First-principles data

According to r2SCAN, intermetallic Cr2Rh [Fd-3m, No. 227] has a lowest q = 0 optical phonon frequency ν_opt (minus sign if imaginary) of 109.1 cm-1.
According to r2SCAN, AgTaCl6 [R-3] (at 1.5 GPa) has a lowest q = 0 optical phonon frequency ν_opt (minus sign if imaginary) of 53.02 cm-1.
According to r2SCAN, intermetallic TiIrRhPt [Pmmm, No. 47] (+3% uniaxial strain along [100], other dimensions held) has a lowest q = 0 optical phonon frequency ν_opt (minus sign if imaginary) of 114.3 cm-1.
According to PET-MAD-S 1.6 (machine-learned potential), francium yttrium selenide (FrYSe2) [R-3m, No. 166] has a lowest q = 0 optical phonon frequency ν_opt (minus sign if imaginary) of 37.25 cm-1.
At the r2SCAN level, AgAlTe2 (silver aluminium telluride) [Pmn2_1, No. 31] shows a lowest q = 0 optical phonon frequency ν_opt (minus sign if imaginary) of 21.77 cm-1.
According to r2SCAN+rVV10, Mo3S4Se2 [P3m1, No. 156] has a lowest q = 0 optical phonon frequency ν_opt (minus sign if imaginary) of 22.84 cm-1.
According to PBEsol, hafnium vanadium phosphide (HfV3P2) [I4mm, No. 107] (+1.5% biaxial strain in the (110) plane) has a lowest q = 0 optical phonon frequency ν_opt (minus sign if imaginary) of 115.5 cm-1.
According to r2SCAN, MgCd3S2Se2 [R3m, No. 160] (at 4.5 GPa) has a lowest q = 0 optical phonon frequency ν_opt (minus sign if imaginary) of 21.06 cm-1, a direction-averaged optical dielectric constant of 5.429 and a long-wavelength index of refraction (isotropic average) of 2.330.
According to PET-OMat-S (machine-learned potential), BeCN2 [I-4m2, No. 119] (+2% uniaxial strain along [001], other dimensions held) has a lowest q = 0 optical phonon frequency ν_opt (minus sign if imaginary) of 350.1 cm-1.
At the r2SCAN+D3(BJ) level, InGa5Te3Se3 [Cm] (+2% uniaxial strain along [010]) shows a lowest q = 0 optical phonon frequency ν_opt (minus sign if imaginary) of 42.43 cm-1.
According to PET-MAD-S 1.6+D3(BJ) (machine-learned potential), titanium tin platinum sulfide (TiSnPtS6) [P3m1, No. 156] has a lowest q = 0 optical phonon frequency ν_opt (minus sign if imaginary) of 28.31 cm-1.
According to PBEsol, Mg2CdSe2Te [Cmc2_1, No. 36] has a lowest q = 0 optical phonon frequency ν_opt (minus sign if imaginary) of 37.81 cm-1, a direction-averaged optical dielectric constant of 5.857 and a long-wavelength index of refraction (isotropic average) of 2.420.
At the r2SCAN level, copper zinc gallium telluride (CuZn2GaTe4) [I-42m, No. 121] shows a lowest q = 0 optical phonon frequency ν_opt (minus sign if imaginary) of 58.41 cm-1, a lattice thermal conductivity (κxx + κyy + κzz)/3 at 300 K of 12.37 W/m-K, a phonon thermal conductivity κph in the plane normal to c at 300 K of 12.31 W/m-K, a c-axis component of the lattice thermal conductivity tensor at 300 K of 12.49 W/m-K and a Tr(κL)/3 at 300 K with zero isotopic mass variance of 12.71 W/m-K.
According to r2SCAN, orthorhombic zirconium molybdate (+2% uniaxial strain along [010]) has a lowest q = 0 optical phonon frequency ν_opt (minus sign if imaginary) of 33.95 cm-1, a direction-averaged optical dielectric constant of 3.428 and a long-wavelength index of refraction (isotropic average) of 1.851.
At the r2SCAN level, CdCo2O3 [P3m1] (remark: not the ground state) shows a lowest q = 0 optical phonon frequency ν_opt (minus sign if imaginary) of 41.78 cm-1.
At the r2SCAN+D3(BJ)-ATM level, cesium palladium bromide (CsPdBr3) [C2/m, No. 12] (+1.5% biaxial strain in the (100) plane) shows a lowest q = 0 optical phonon frequency ν_opt (minus sign if imaginary) of 23.28 cm-1, a direction-averaged optical dielectric constant of 3.633 and a long-wavelength index of refraction (isotropic average) of 1.906.
According to SevenNet-l3i5 (machine-learned potential), intermetallic CuAgIn4 [P4/mmm, No. 123] (on the lattice of AuAgIn4) has a lowest q = 0 optical phonon frequency ν_opt (minus sign if imaginary) of 45.39 cm-1.
According to r2SCAN, Cd2ZnSeTe2 [I-4m2, No. 119] (+2.4% shear strain between [001] and [100]) has a lowest q = 0 optical phonon frequency ν_opt (minus sign if imaginary) of 40.64 cm-1.
At the PBEsol level, intermetallic LaPdNi4 [Cmmm, No. 65] shows a lowest q = 0 optical phonon frequency ν_opt (minus sign if imaginary) of 82.13 cm-1.
At the optB88-vdW level, iridium nickel germanide (IrNiGe4) [P4/mmm, No. 123] shows a lowest q = 0 optical phonon frequency ν_opt (minus sign if imaginary) of 87.13 cm-1.
According to PET-MAD-S 1.6 (machine-learned potential), Ca4N2HCl [R-3m, No. 166] has a lowest q = 0 optical phonon frequency ν_opt (minus sign if imaginary) of 71.93 cm-1.
According to HSE06, intermetallic Y2Ru3Pt [R-3m, No. 166] has a lowest q = 0 optical phonon frequency ν_opt (minus sign if imaginary) of 93.00 cm-1.
At the r2SCAN+D3(BJ)-ATM level, CaO (quicklime) (-0.8% biaxial strain in the (111) plane) shows a lowest q = 0 optical phonon frequency ν_opt (minus sign if imaginary) of 298.1 cm-1, a direction-averaged optical dielectric constant of 3.533, a long-wavelength index of refraction (isotropic average) of 1.880 and an optical anisotropy Δn (ne − no) of 0.006. When unstrained CaO (Fm-3m) is measured, the electronic permittivity is 3.28 (square of refractive index, labelled sodium D line). When unstrained CaO (lime, rock-salt, Fm-3m) is measured, the refractive index is 1.833 (at 656 nm).
According to rVV10, ZrHf2S2Se4 [C2, No. 5] has a lowest q = 0 optical phonon frequency ν_opt (minus sign if imaginary) of 51.58 cm-1.